Calculated properties

interstitial P in the Rh(111) subsurface, energetically most favourable site 2.15–4.3 Å into the slab, at 1.8 P atoms per square nanometre; rev-vdW-DF2; perpendicular height of phosphorus measured from the outermost atoms of the clean surface: -3.13 Å; d_min(P–Rh): 2.16 Å; Bader net atomic charge Q(P): 0.58 e
amorphous In-Ga-Zn oxide (In:Ga:Zn = 2:1:2), O atom (of a hydroxyl; neighbours Zn at 2.00 Å (which has 4 O), Zn at 2.05 Å (4 O), Zn at 2.06 Å (4 O); H at 0.980 Å; 0.98 Å from the defect) at interstitial H (charge -1; as a hydroxyl; nearest metals Zn at 2.3 Å, Zn at 2.4 Å, In at 2.4 Å, Zn at 2.5 Å and Ga at 3.3 Å); HSE06 ΔSCF on r²SCAN geometries (remark: a learned potential made the glass; it may ionize in a larger cell; metals trap two of the electrons, and in HSE06 such forms are almost never as stable as charge +1; without the cell's charged background, about 0.2 eV higher per unit of positive charge); O 1s XPS binding energy shift vs. the mean over O atoms in the defect-free film: 1.54 eV
rearranged form of bare β-Si3N4(0001), one impact of a neutral 25 eV Br atom, incident along the normal, aimed at a point 0.1 Å from the highest Si atom, on a line that passes 0.10 Å from Si 0.6 Å below the top and 1.66 Å from N at the top, slab at 0 K, depths below the host's highest atom, negative above it; r²SCAN molecular dynamics (remark: one trajectory, not a mean); projectile depth position (t = 1.2 fs): -3.31 Å; projectile depth position (t = 9.2 fs): -2.68 Å; projectile depth position (t = 17.2 fs): -2.05 Å; projectile depth position (t = 25.3 fs): -1.43 Å; projectile depth position (t = 32.4 fs): -0.95 Å; projectile depth position (t = 36.4 fs): -0.77 Å
amorphous In-Zn oxide (In:Zn = 1:5), O atom (bonded to 4 Zn; 3.18 Å from the defect) at an O vacancy holding two H (charge +2; as one H on metal and a hydroxyl; the missing O was bonded to 2 In and 2 Zn; nearest metals Zn at 1.9 Å, Zn at 1.9 Å, In at 2.6 Å, In at 2.9 Å and Zn at 3.3 Å); HSE06 on r²SCAN geometries (remark: such values missed their lab check; a learned potential made the glass); ¹⁷O quadrupole coupling constant (C_Q): -1.79 MHz
amorphous indium gallium zinc oxide with an atomic ratio of In:Ga:Zn = 2:3:1, Zn atom (bonded to 4 O; to 5 O without the defect; 2.26 Å from the defect) at an O vacancy (charge +2; the missing O was bonded to 2 In and 2 Zn; nearest metals In at 1.8 Å, Zn at 2.0 Å, Zn at 2.3 Å, In at 3.0 Å and Ga at 3.3 Å); LAK on r²SCAN geometries (remark: such values missed their lab check; a learned potential made the glass); C_Q(⁶⁷Zn): 48.2 MHz
non-crystalline In-Zn oxide of metal composition In:Zn = 1:2, O atom (bonded to 1 In and 3 Zn; 3.04 Å from the defect) at interstitial H (charge +1; as a hydroxyl; nearest metals Zn at 2.4 Å, Zn at 2.5 Å, Zn at 2.6 Å, In at 2.7 Å and Zn at 3.0 Å); r2SCAN meta-GGA (remark: such values missed their lab check; a learned potential made the glass); ¹⁷O quadrupole coupling constant (C_Q): -1.87 MHz; EFG asymmetry parameter η: 0.83
non-crystalline In-Ga oxide of metal composition In:Ga = 3:1, H atom (neighbours In at 1.87 Å (which has 4 O), In at 2.03 Å (5 O); nearest O at 2.46 and 2.52 Å) at interstitial H (charge -1; as H on metal; nearest metals In at 1.9 Å, In at 2.0 Å, Ga at 2.7 Å, In at 3.2 Å and In at 3.2 Å); HSE06 on r²SCAN geometries (remark: such values missed their lab check, which had only other elements; a learned potential made the glass; usually not the lowest form at this charge; includes a lasting rearrangement of the glass); ²H quadrupole coupling C_Q (eQV_zz/h): 0.041 MHz; EFG asymmetry parameter η: 0.51
bare Ru(0001), band of the symmetric Ru-O stretch of O bonded to C and three Ru (mixed with the motion of the slab's own bonds; skeletal bend at Ru bonded to O and 9 Ru; one mode per cell) at the reacting site before the step OMe* → H2C=O* + H* (earlier: OMe is adsorbed alone), 1.0 nm² cell; r²SCAN+rVV10 (remark: not checked against measurements); per-cell infrared absorption intensity for light polarized normal to the surface: 0.8 km/mol